Calculations on Pt(MeCp)Me3 adsorbed on Si0.5Ge0.5(100)-(2×1), with one H on each dimer atom (coverage 0.82 per nm², intact) with RPBE-D3//r²SCAN+rVV10 (remark: not checked against measurements; one random arrangement of the alloy) yield an adsorption energy (negative if bound) of -0.54 eV.
With RPBE//rev-vdW-DF2, we obtain for CH3C(CH3)C(CH3)CH3 adsorbed on Al-terminated RuAl(100) (remark: the same calculation in rev-vdW-DF2 missed its lab check) an adsorption energy (negative if bound) of 0.57 eV and a formation energy (against CH4(g) and H2(g)) of 5.81 eV.
With rev-vdW-DF2, we obtain for O2 surface species on a NiSi2(111) slab with silicon termination (remark: this method missed its lab check; some starts fell apart, so it may be short-lived) an adsorption energy (negative if bound) of -1.91 eV and a formation energy (against H2O(g) and H2(g)) of 2.94 eV.
Calculations on HCOOH over a complete fcc-hollow H adlayer on Co(0001) (coverage 1.19 per nm², intact) with vdW-DF2 (remark: not checked against measurements; at best metastable, as a reacted form is lower in r2SCAN+rVV10) yield an adsorption energy (negative if bound) of -0.22 eV.
With r²SCAN+rVV10, we obtain for WCl5 adsorbed on TiN(111) whose next N layer is made up entirely of O, with one H per three O, attached to O (coverage 1.08 per nm², intact) (remark: not checked against measurements; an idealized termination) an adsorption energy (negative if bound) of -1.36 eV.
With RPBE-D3//r²SCAN+rVV10, we obtain for SiH4 adsorbate on non-crystalline SiO2 with an areal density of 4.1 OH groups per nm² (coverage 0.69 per nm², intact) (remark: the same calculation in r2SCAN+rVV10 missed its lab check; one small patch, and a learned potential made the glass; the surface is metastable, as it has a lower form) an adsorption energy (negative if bound) of -0.31 eV.
Calculations on TiF4 surface species on an Al3Ti(110) slab with aluminum termination with rev-vdW-DF2 (remark: this method missed its lab check) yield an adsorption energy (negative if bound) of -2.34 eV and a formation energy (against Ti(s), HF(g) and H2(g)) of -8.04 eV.
With RPBE-D3//r²SCAN+rVV10, we obtain for atomic H adsorbed on β-Si3N4(0001) with 6.0 Cl and 6.0 NH per nm² (coverage 0.67 per nm²) (remark: not checked against measurements) an adsorption energy (negative if bound) of -0.04 eV and an adsorption energy (against half a free H2 molecule) of 2.24 eV.
Calculations on HF adsorbed on clean tetragonal W2N(001) (β-Mo2N type) (coverage 0.68 per nm², intact) with r²SCAN+rVV10 (remark: this method missed its lab check; the surface is metastable, as it has a lower form; at best metastable, as a reacted form is lower in r2SCAN+rVV10) yield an adsorption energy (negative if bound) of -0.62 eV.
Calculations on hexafluorobutadiene adsorbed on a free monolayer of WSe2 (coverage 0.66 per nm², intact) with HSE06-D3//r²SCAN+rVV10 (remark: not checked against measurements) yield an adsorption energy (negative if bound) of -0.48 eV.
Calculations on Cl2 on an unsupported h-BN monolayer (coverage 0.74 per nm², intact) with ωB97M-V//r²SCAN+rVV10 (remark: not checked against measurements) yield an adsorption energy (negative if bound) of -0.19 eV.
Calculations on Al(C2H5)3 adsorbed on Al-terminated γ-TiAl(110) with optB88-vdW//rev-vdW-DF2 (remark: the same calculation in rev-vdW-DF2 missed its lab check; some starts fell apart, so it may be short-lived) yield an adsorption energy (negative if bound) of -1.14 eV and a formation energy (against Al(s), CH4(g) and H2(g)) of 3.06 eV.
Calculations on CH2 adsorbed on bare anatase TiO2(101) (coverage 0.86 per nm², intact) with r²SCAN+rVV10 (remark: not checked against measurements) yield an adsorption energy (negative if bound) of -2.93 eV.
With optB88-vdW//rev-vdW-DF2, we obtain for MoCl3 adsorbed on Mo/Si-terminated tetragonal MoSi2(110) (remark: the same calculation in rev-vdW-DF2 missed its lab check) an adsorption energy (negative if bound) of -4.72 eV and a formation energy (against Mo(s), HCl(g) and H2(g)) of -3.93 eV.
Calculations on the bare W(110) surface with adsorbed ethanethiol (coverage 0.88 per nm², intact) with RPA@PBEsol//r²SCAN+rVV10 (remark: not checked against measurements; at best metastable, as a reacted form is lower in r2SCAN+rVV10) yield an adsorption energy (negative if bound) of -1.60 eV.
With RPA@PBEsol//r²SCAN+rVV10, we obtain for O adatom on clean m-ZrO2(-111) (coverage 0.75 per nm²) (remark: not checked against measurements) an adsorption energy (negative if bound) of -2.38 eV.
With RPBE-D3//r²SCAN+rVV10, we obtain for NH2 on hydroxylated monoclinic HfO2(001) with 7.6 bridging OH per nm² (coverage 0.95 per nm², intact) (remark: not checked against measurements) an adsorption energy (negative if bound) of -0.87 eV.
With RPBE//rev-vdW-DF2, we obtain for PH3 on Co/Si-terminated CoSi(100) (remark: the same calculation in rev-vdW-DF2 missed its lab check) an adsorption energy (negative if bound) of -1.15 eV.
With HSE06-D3//r²SCAN+rVV10, we obtain for an atomic N adsorbate on dimer-reconstructed Si(100)-(2×1) carrying one Cl per dimer atom (coverage 0.85 per nm²) (remark: not checked against measurements; the gap nearly closes, so it's sensitive to the cell and method; a bond of the surface opens) an adsorption energy (negative if bound) of -4.60 eV and an adsorption energy (against half a free N2 molecule) of 0.31 eV.
Calculations on SiBr4 adsorbate on the clean (111) surface of iridium (coverage 0.98 per nm², intact) with rev-vdW-DF2 (remark: the same calculation in r2SCAN+rVV10 missed its lab check; at best metastable, as a reacted form is lower in r2SCAN+rVV10) yield an adsorption energy (negative if bound) of -1.81 eV.
With rev-vdW-DF2, we obtain for benzene adsorbed on Mo(110), with half a layer of O in threefold hollows (2×1) (coverage 0.89 per nm², intact) (remark: not checked against measurements) an adsorption energy (negative if bound) of -0.61 eV.
Calculations on SiH4 on an initially clean (110) surface of In0.5Ga0.5As (coverage 0.69 per nm², intact) with RPBE-D3//r²SCAN+rVV10 (remark: the same calculation in r2SCAN+rVV10 missed its lab check; the alloy is an ordered stand-in) yield an adsorption energy (negative if bound) of -0.25 eV.
With optB88-vdW//rev-vdW-DF2, we obtain for HMe-amd adsorbed on Al-terminated θ-CuAl2(001) (HMe-amd: N,N'-dimethylacetamidine) (remark: the same calculation in rev-vdW-DF2 missed its lab check) an adsorption energy (negative if bound) of -2.24 eV and a formation energy (against CH4(g), NH3(g) and H2(g)) of 2.25 eV.
With RPBE//rev-vdW-DF2, we obtain for H2O2* on Ni(111) (remark: the same calculation in rev-vdW-DF2 missed its lab check) an adsorption energy (negative if bound) of -0.04 eV and a formation energy (against H2O(g) and H2(g)) of 3.45 eV.
With HSE06-D3//r²SCAN+rVV10, we obtain for CO2 adsorption on Ge(100)-2×1 with a single Cl on each atom of every dimer (coverage 0.78 per nm², intact) (remark: not checked against measurements) an adsorption energy (negative if bound) of -0.24 eV.
With r²SCAN+rVV10, we obtain for acetic acid adsorbed on hydroxylated bixbyite In2O3(111), with 3.4 bridging OH per nm² (coverage 0.56 per nm², intact) (remark: not checked against measurements; at best metastable, as a reacted form is lower in r2SCAN+rVV10) an adsorption energy (negative if bound) of -1.11 eV.
With rev-vdW-DF2, we obtain for RuO3 adsorbed on Ru(0001) already carrying 3.9 C adatoms per square nanometre (1.02 nm² cell) (remark: this method missed its lab check on clean surfaces; the layer rearranges into a higher form than its reference, and a lower one may exist; an adsorbed state may be short-lived; the search may have missed a lower arrangement of the layer) an adsorption energy (negative if bound) of -3.91 eV and a change in adsorption energy from the clean surface (positive if weaker) of 1.02 eV.
With HSE06-D3//r²SCAN+rVV10, we obtain for Ru(EtCp)2 adsorbed on diamond(100)-(2×1), with one H on each dimer atom (coverage 0.99 per nm², intact) (remark: not checked against measurements) an adsorption energy (negative if bound) of -0.81 eV.
Calculations on SiH4 on fluorinated wurtzite ZnO(0001) (5.6 bridging F/nm²) (coverage 0.92 per nm², intact) with r²SCAN+rVV10 (remark: not checked against measurements; the slab has an unscreened polarization field; a bond of the surface opens) yield an adsorption energy (negative if bound) of -0.51 eV.
With optB88-vdW//rev-vdW-DF2, we obtain for SiH3CH3 adsorbed on Si-terminated CoSi2(111) (remark: the same calculation in rev-vdW-DF2 missed its lab check) an adsorption energy (negative if bound) of -0.35 eV and a formation energy (against CH4(g), SiH4(g) and H2(g)) of -0.10 eV.
With HSE06-D3//r²SCAN+rVV10, we obtain for SiH3(NEt2) adsorbed on amorphous Al2O3 with 7.2 OH per nm² (coverage 0.90 per nm², intact) (remark: not checked against measurements; one small patch, and a learned potential made the glass; the surface is metastable, as it has a lower form) an adsorption energy (negative if bound) of -1.23 eV.
Calculations on SiF4 adsorbed on AlN(0001), with NH2 on three in four of the top Al atoms and NH3 on the rest (coverage 1.00 per nm², intact) with RPBE-D3//r²SCAN+rVV10 (remark: not checked against measurements; the slab has an unscreened polarization field) yield an adsorption energy (negative if bound) of -0.30 eV.